Simulation summary

vanadium disilicide [P6₂22, #180], random distribution of interstitial oxygen, concentration of 5.8 per 100 lattice sites, magnetic moments initialized parallel by GGA-PBEsol (remark: the interstitials may not be on their most stable site; not fully relaxed) → typical nearest-neighbour O–O separation 3.58 Å, typical distance d(O–V) to the closest V atom 1.97 Å, typical distance d(O–Si) to the closest Si atom 1.76 Å, typical nearest-neighbour V–V separation 3.04 Å, typical distance d(V–Si) to the closest Si atom 2.47 Å, typical nearest-neighbour Si–Si separation 2.47 Å
Ni3Al [Pm-3m], randomly placed interstitial O atoms, 2.9 per 100 lattice sites, begun with parallel moments by GGA-PBEsol → typical nearest-neighbour O–O separation 4.77 Å, typical distance d(O–Al) to the closest Al atom 1.91 Å, typical distance d(O–Ni) to the closest Ni atom 1.90 Å, typical nearest-neighbour Al–Al separation 3.48 Å, typical distance d(Al–Ni) to the closest Ni atom 2.44 Å, typical nearest-neighbour Ni–Ni separation 2.47 Å